Calculations on trigonal Co2PtNi3 (P3m1, no. 156) (-1.2% equibiaxial strain in (0001)) with DFT (PBEsol) yield a cell volume per atom of 11.3 A^3/atom.